Simulation summary

## LuFe10Si2 [Immm]
r2SCAN results
density ρ: 7.93 g/cm^3
decomposition energy ΔEd (compound minus competing phases): 23 meV per atom
cohesive energy per atom: 4.83 eV/atom
DOS(EF): 0.56 per eV per atom

## Mg3MnV2O6 [P2/m]
r²SCAN+U results
magnetization M: 0.0 μB per atom